{"formula": "Ni2Si", "sg": "Pnma", "case": "Ca on Ni's site, the lowest of the inequivalent sites, rich limits set by the pure elements or spontaneous vacancies, ignoring other compounds", "xc": "PBEsol on r2SCAN geometries", "remark": "not checked against measurements", "defect formation energy of dissolved Ca, Ni-rich chemical potentials, bulk Ca reference [eV]": 2.75, "defect formation energy of dissolved Ca, Si-rich chemical potentials, bulk Ca reference [eV]": 1.82}
{"formula": "gaseous ZnCl2(C2H4)", "case": "name: dichloro(ethylene)zinc", "xc": "binary-encounter-Bethe (BEB) theory on G0W0 levels//ωB97X-D3(BJ)", "remark": "not checked against measurements", "σ_ion (total, electron impact, 100 eV) [Å²]": 14.4, "σ_ion (total, electron impact, 200 eV) [Å²]": 11.7, "σ_ion (total, electron impact, 500 eV) [Å²]": 7.20, "σ_ion (total, electron impact, 1000 eV) [Å²]": 4.49}
{"formula": "alpha-quartz GeO2", "case": "pair made of Al substituting for Ge and P substituting for Ge, charge 0, atom: Al with 4 O at 1.72 to 1.81 Å, part of the defect", "xc": "r2SCAN ΔSCF", "remark": "such values missed their lab check, which had only other elements", "Al 2p core-level shift with respect to Al_Ge in the -1 charge state [eV]": 1.08, "initial-state Al 2p binding-energy shift with respect to the Al_Ge defect with charge -1 [eV]": 1.02, "core-hole screening contribution to the Al 2p binding-energy shift with respect to substitutional Al_Ge with charge -1 [eV]": 0.06}
{"formula": "α-cristobalite SiO2(101) surface with 4.9 single silanol groups per nm²", "case": "band of the O-H stretch of weakly hydrogen-bonded OH bonded to Si (the lower in wavenumber of 2 such; one mode per cell) at the reacting site before the step O-SiMe3* + ZrCl4 → O-ZrCl3* + SiMe3Cl (earlier: SiMe3(NMe2) binds at O-H and loses NMe2 as HNMe2), cell area 1.6 nm²", "xc": "rev-vdW-DF2", "remark": "such values missed their lab check in r2SCAN+rVV10", "harmonic vibrational wavenumber ν̃ [cm^-1]": 3542}
{"formula": "a-In–Ga–Zn–O with cation ratio In:Ga:Zn = 1:1:2", "case": "Zn atom (bonded to 4 O; 3.48 Å from the defect) at interstitial H (charge -1; as a hydroxyl; nearest metals Zn at 2.2 Å, In at 2.4 Å, Zn at 2.4 Å, Zn at 2.7 Å and Zn at 3.0 Å)", "xc": "r²SCAN", "remark": "such values missed their lab check; a learned potential made the glass; it may ionize in a larger cell; metals trap two of the electrons, and in HSE06 such forms are almost never as stable as charge +1", "zinc-67 quadrupolar coupling C_Q [MHz]": -23.5, "asymmetry parameter of the nuclear quadrupole interaction": 0.62}
{"formula": "zinc-blende ZnS(110), with one H2S for each top Zn, a third of them split into SH and H", "case": "band of the free S-H stretch of hydrogen-bonded SH2 bonded to Zn (mixed with the S-H stretch of SH bonded to Zn; one mode per cell), 1.2 nm² cell", "xc": "r2SCAN+rVV10", "remark": "rough for a hydrogen-bonded group", "Morse-corrected vibrational frequency [cm^-1]": 2539}
{"formula": "CH3N(CH)CH2* → CH3NCH2* + CH* on Al-terminated Ni2Al3(10-11)", "xc": "RPBE//rev-vdW-DF2", "forward barrier E_a,fwd, referenced to the adsorbed reactant [eV]": 0.93}
{"formula": "a-In–Ga–Zn–O with cation ratio In:Ga:Zn = 2:1:2", "case": "O atom (bonded to 1 In and 3 Zn at 1.94 to 2.14 Å), defect-free, melt-quenched sample 7", "xc": "HSE06 on r2SCAN geometries", "remark": "such values missed their lab check; a learned potential made the glass", "nuclear quadrupole coupling constant C_Q of ¹⁷O [MHz]": -3.39}
{"formula": "dissociation of adsorbed N2H4 into 2 NH2* on Ir(111) precovered with 1.2 EtCp nm⁻²", "case": "surface cell area 1.61 nm²", "xc": "optB88-vdW//rev-vdW-DF2", "remark": "not checked against measurements", "Δ_rE for separately adsorbed species [eV]": -1.04}
{"formula": "β-Ga2O3", "sg": "C2/m", "case": "pair made of Li substituting for Ga and N substituting for O, charge +2, spin 1/2, on the Ga site with 4 O at a mean 1.84 Å and the O site with 3 Ga at a mean 1.87 Å, about C1 symmetry, nucleus: Ga with 6 O at 1.91 to 2.17 Å, 3.03 Å from the atom with the most spin", "xc": "HSE06", "⁶⁹Ga nuclear quadrupole coupling eQV_zz/h [MHz]": -15.8, "nuclear quadrupole coupling asymmetry η": 0.64, "Voronoi atomic spin population ρ [electrons]": 0.008, "atomic s spin population ρ_s (PAW sphere) [electrons]": 0.002, "integrated p spin density inside the atomic PAW sphere [electrons]": 0.004, "integrated d spin density inside the atomic PAW sphere [electrons]": 0.003}
{"formula": "dissociation of adsorbed CCHCHCHC into adsorbed CHCHCHC and adsorbed carbon on the Mo/Si-terminated tetragonal MoSi2(110) surface", "xc": "harmonic transition-state theory on r2SCAN+rVV10//rev-vdW-DF2", "remark": "the same calculation in rev-vdW-DF2 missed its lab check on barriers", "log10 of the rate constant of the forward reaction in s⁻¹ at 200 °C": 1.1, "log10 of the rate constant of the forward reaction in s⁻¹ at 300 °C": 3.2, "log10 of the rate constant of the forward reaction in s⁻¹ at 400 °C": 4.7, "log₁₀(k_−1/s⁻¹), reverse step, per site with θ = 1 for each reacting adsorbate, T = 300 °C": 2.2}
{"formula": "RuF5 adsorbed on Ru/Si-terminated CsCl-type RuSi(110) precovered with 16.5 Ru per nm²", "case": "surface cell area 0.97 nm²", "xc": "rev-vdW-DF2", "remark": "the program warned about an electronic state; it may split as it lands", "shortest bond from adsorbate Ru to surface Ru [Å]": 2.60, "nearest-neighbour F_ads–Ru_surf distance [Å]": 2.04, "longest Ru-F bond length in the adsorbate [Å]": 2.07}
{"formula": "free-standing (111) slab of monoclinic (P21/c) Hf0.5Zr0.5O2 with 6 cation layers", "case": "Hf and Zr in alternate planes, bare, doped with 2 N for O and 1 O vacancy per 49 Å² cell, dopants in the outermost cation layer", "xc": "r2SCAN+rVV10", "remark": "not checked against measurements", "reaction energy for N doping by NH3 with H2O given off [eV per N]": 2.725, "E_vac offset change vs. undoped film (dopant-side face − far face) [eV]": -0.77}
{"formula": "alpha-Al2O3", "sg": "R-3c", "case": "pair made of Ca substituting for Al and Hf substituting for Al, charge +1, spin 1/2, about C1 symmetry, nucleus: Ca with 6 O at 2.06 to 2.41 Å, part of the defect, 4.07 Å from the atom with the most spin", "xc": "DD-PBE0 on HSE06 geometries", "remark": "the isotropic part lacks core polarization", "A_iso(⁴³Ca) [MHz]": -13.2, "anisotropic ⁴³Ca hyperfine constant b (A∥ = a + 2b) [MHz]": -3.54}
{"formula": "ligand dissociation on Si/Ti-terminated Ti5Si3(0001) (*Ti(cyclo[CCHCHCHCHCH])(C6H6) → *Ti(C6H6) + *cyclo[CCHCHCHCHCH])", "xc": "RPBE//rev-vdW-DF2", "remark": "this method puts whole depositions too far uphill; the program warned about an electronic state", "Δ_rE for separately adsorbed species [eV]": 0.06}
{"formula": "4H-SiC", "sg": "P63mc", "case": "interstitial Ir, 4H polytype, charge +3, atom: Si with 4 C at 1.75 to 2.04 Å and 1 Ir at 2.20 Å, 2.2 Å from the defect", "xc": "PBEsol ΔSCF on r2SCAN geometries", "remark": "such values missed their lab check; the frozen core may make Si's shifts 10 to 20% too large", "silicon 2p core-electron binding energy minus its value at the same site in the defect-free lattice [eV]": 1.98, "Si 2p BE shift referenced to the mean over Si sites in the pristine host [eV]": 2.00}
{"formula": "hydroxyl-terminated wurtzite ZnO(0001) with bridging OH at a surface density of 5.6 nm⁻²", "case": "Si atom (in Cl5Si2; bonded to 3 Cl and Si) of reacted Si2Cl6 (split into Cl5Si2 (on O) and Cl (on Zn)), surface coverage 0.92 nm⁻²", "xc": "HSE06 ΔSCF on r2SCAN+rVV10 geometries", "remark": "its lab check passed, but had no case like this; the slab has an unscreened polarization field; the slab's own field lowers the top's lines by roughly 0.2 eV against the substrate's; other products may be lower", "Si 2p3/2 BE (vs. E_vac of the adsorbate-free surface, one-point calibration to experiment) [eV]": 106.64}
{"formula": "hydroxylated monoclinic HfO2(-111) slab carrying 2.3 bridging and 2.3 terminal OH groups per square nanometer", "case": "band of the Hf-O stretch of OH bonded to two Hf (mixed with the antisymmetric W-F stretch of F bonded to Hf and W; antisymmetric Hf-O stretch of O bonded to three Hf and W; the lower in wavenumber of 2 such; one mode per cell) at the reacting site after the step O-H* + WF6 → O-WF5* + HF, cell area 1.3 nm²", "xc": "rev-vdW-DF2", "remark": "such values missed their lab check in r2SCAN+rVV10; other bonds also changed, which the equation doesn't show; the product may have lower forms; less sure, as it couples to atoms that were held", "harmonic vibrational wavenumber ν̃ [cm^-1]": 428}
{"formula": "H-terminated Si0.5Ge0.5(100)-(2×1) with one H per dimer atom", "case": "etch step (*Ge)GeH3 + *Ge-H → *Ge + *Ge + GeH4(g) (GeH4 leaving, with a neighbour's H; once the site has reacted with 2 H2), 1.22 nm² surface cell", "xc": "transition-state theory on r2SCAN+rVV10", "remark": "this method missed its lab check on barriers; one random arrangement of the alloy", "log10 rate constant for passage through the transition state (s⁻¹, T = 25 °C)": -13.4, "log10 rate constant for passage through the transition state (s⁻¹, T = 250 °C)": -1.7, "log10 rate constant for passage through the transition state (s⁻¹, T = 600 °C)": 4.5}
{"formula": "amorphous In-Ga mixed oxide with a molar In-to-Ga ratio of 3:1", "case": "O atom (bonded to 2 In and 1 Ga; 3.60 Å from the defect) at interstitial H (charge -1; as a hydroxyl; nearest metals Ga at 2.7 Å, Ga at 2.7 Å, In at 2.8 Å, In at 2.8 Å and Ga at 3.2 Å)", "xc": "LAK on r2SCAN geometries", "remark": "such values missed their lab check; a learned potential made the glass; metals trap two of the electrons, and in HSE06 such forms are almost never as stable as charge +1; includes a lasting rearrangement of the glass", "nuclear quadrupole coupling constant C_Q of ¹⁷O [MHz]": 5.40}
{"formula": "unsupported (101) nanosheet comprising 6 cationic layers of t-Hf0.5Zr0.5O2 (P42/nmc)", "case": "3.6 × 3.6 × 5.2 Å cell for indexing, Hf and Zr alternating by plane, bare, 2 Sc replacing Hf and 1 V_O per 45 Å² cell, dopants in the middle layers of the film", "xc": "r2SCAN+rVV10", "remark": "not checked against measurements; the doped film is only metastable; includes a rearrangement of a face", "Sc incorporation energy from bixbyite Sc2O3 with monoclinic HfO2 formed [eV per Sc]": 0.381, "magnitude of the doping-induced change in the vacuum-level step [eV]": 0.35}
{"formula": "amorphous In-Ga-Zn oxide (In:Ga:Zn = 1:4:1)", "case": "O atom (bonded to 1 In and 2 Ga; 3.98 Å from the defect) at interstitial H (charge -1; as H on metal; nearest metals Zn at 1.7 Å, In at 1.8 Å, Ga at 2.8 Å, Ga at 2.9 Å and Ga at 3.4 Å)", "xc": "r²SCAN", "remark": "such values missed their lab check; a learned potential made the glass; usually not the lowest form at this charge", "nuclear quadrupole coupling constant C_Q of ¹⁷O [MHz]": 5.86, "asymmetry parameter of the nuclear quadrupole interaction": 0.81}
{"formula": "intermediate of the gas-phase ligand exchange Sc(Me-amd)Cp2 + SiH2Cl2 → ScCp2Cl + SiH2ClN(C(CH3)(NCH3))(CH3)", "case": "singlet, with both the old and the new bonds; Me-amd: N,N'-dimethylacetamidinate", "xc": "PW6B95-D3(BJ)//ωB97X-D3(BJ)", "remark": "not checked against measurements", "enthalpy minus the summed enthalpies of the isolated reactants, all at 298 K [kJ mol⁻¹]": -13.3}
{"formula": "amorphous Ga-Zn mixed oxide with a molar Ga-to-Zn ratio of 1:1", "case": "Zn atom (bonded to 4 O at 1.88 to 2.06 Å), defect-free, melt-quenched sample 8", "xc": "r²SCAN", "remark": "such values missed their lab check; a learned potential made the glass; the sign means little, as η is near 1", "zinc-67 quadrupolar coupling C_Q [MHz]": 28.5, "asymmetry parameter of the nuclear quadrupole interaction": 0.95}